Computed values

| crystal | space group | case | method | remark | result | expt. |
|---|---|---|---|---|---|---|
| Cs$_4$OCl$_2$ | #139 | - | GGA-PBEsol | - | density 3.704 g/cm³; mean distance to the nearest neighbour 2.993 Å; lattice constant a 5.685 Å; lattice constant c 17.16 Å; mean distance from the Cs site to its first shell of neighbours 2.806 Å | - |
| Zn$_3$Hg$_2$S$_4$Se | #44 | - | r²SCAN | - | density 5.919 g/cm³; mean distance to the nearest neighbour 2.402 Å; lattice constant a 3.958 Å; lattice constant b 3.979 Å; lattice constant c 28.66 Å; mean distance from the Hg site to its 4 nearest neighbours 2.575 Å | - |
| AlHf$_4$AsN$_2$ | #187 | - | r²SCAN | - | density 11.32 g/cm³; mean distance to the nearest neighbour 2.401 Å; lattice constant a 3.295 Å; lattice constant c 13.17 Å; mean distance from the Hf site to its 3 nearest neighbours 2.267 Å | - |
| Sc$_6$SiGeC$_2$ | #225 | -0.8% biaxial strain parallel to (001) | r²SCAN | - | density 3.831 g/cm³; mean distance to the nearest neighbour 2.381 Å; shortest distance from Si to its first shell of neighbours 3.104 Å; longest distance from Si to its first shell of neighbours 3.120 Å; strain normal to the (001) plane 0.229 % | - |
| ZrCu$_2$P$_2$ | #164 | - | r²SCAN | - | density 6.042 g/cm³; mean distance to the nearest neighbour 2.374 Å; lattice constant a 3.800 Å; lattice constant c 6.160 Å; mean distance from the P site to its 7 nearest neighbours 2.476 Å | - |
| L12 CoNi$_3$ | - | +0.8% biaxial strain parallel to (001) | r²SCAN | doubtful: the cells may be in different spin or electronic states, so their differences needn't come from the stated change | density 9.212 g/cm³; mean distance to the nearest neighbour 2.455 Å; shortest distance from Co to its first shell of neighbours 2.455 Å; strain normal to the (001) plane -1.772 % | - |
| rock-salt LaO | #225 | +3% biaxial strain parallel to (001) | r²SCAN | - | density 7.218 g/cm³; mean distance to the nearest neighbour 2.534 Å; shortest distance from O to its first shell of neighbours 2.534 Å; longest distance from O to its first shell of neighbours 2.652 Å; strain normal to the (001) plane -1.548 % | - |
| Nowotny–Juza CdLiP | - | - | GGA-PBEsol | - | density 4.522 g/cm³; mean distance to the nearest neighbour 2.617 Å; lattice constant a 6.044 Å; mean distance from the P site to its 8 nearest neighbours 2.617 Å | a = 6.1 Å (MgAgAs type) |
| Rh$_3$Nb$_2$W | #123 | - | r²SCAN | - | density 12.29 g/cm³; mean distance to the nearest neighbour 2.750 Å; lattice constant a 2.800 Å; lattice constant c 11.70 Å; mean distance from the W site to its 12 nearest neighbours 2.746 Å | - |
| In$_4$AlGa$_2$P$_7$ | #44 | - | HSE06 | - | density 4.290 g/cm³; mean distance to the nearest neighbour 2.416 Å; lattice constant a 4.034 Å; lattice constant b 28.31 Å; lattice constant c 5.710 Å; mean distance from Al to its 4 nearest neighbours 2.378 Å | - |
| half-Heusler TiPtGe | F-43m | +1.5% biaxial strain in the (110) plane | r²SCAN | - | density 9.799 g/cm³; mean distance to the nearest neighbour 2.577 Å; shortest distance from Pt to its first shell of neighbours 2.577 Å; longest distance from Pt to its first shell of neighbours 2.604 Å; strain normal to the (110) plane -1.286 % | - |
| ZnScPO | #129 | - | r²SCAN | - | density 4.438 g/cm³; mean distance to the nearest neighbour 2.271 Å; lattice constant a 3.741 Å; lattice constant c 8.412 Å; mean distance from the Sc site to its 4 nearest neighbours 2.109 Å | - |